monoclinic hafnium dioxide (P2_1/c), Ca_Hf-V_O pair, charge -2, on the O site with 3 Hf at 2.04 to 2.14 Å, atom: Hf with 6 O at 2.06 to 2.40 Å, 1.9 Å from the defect
functional: r2SCAN ΔSCF
remark: such values missed their lab check, which had only other elements; the frozen core may make Hf's shifts 10 to 20% too large
ΔEB(Hf 4f) relative to the perfect crystal: -1.07 eV
initial-state contribution to the Hf 4f core-level shift relative to the perfect crystal: -0.60 eV
final-state relaxation contribution to the Hf 4f BE shift from the perfect-lattice value: -0.47 eV

HZO (HfZrO4) (Pc), La_Hf-N_O pair, polar orthorhombic phase, Hf and Zr in alternate (001) planes, charge +2, on the O site with 2 Hf at 2.12 to 2.24 Å and 2 Zr at 2.15 to 2.26 Å, atom: Hf with 7 O at 1.96 to 2.80 Å and 1 N at 2.13 Å, 2.1 Å from the defect
functional: r2SCAN ΔSCF
remark: such values missed their lab check, which had only other elements; the frozen core may make Hf's shifts 10 to 20% too large
ΔEB(Hf 4f) relative to the perfect crystal: 0.01 eV
initial-state contribution to the Hf 4f core-level shift relative to the perfect crystal: 0.07 eV
final-state relaxation contribution to the Hf 4f BE shift from the perfect-lattice value: -0.06 eV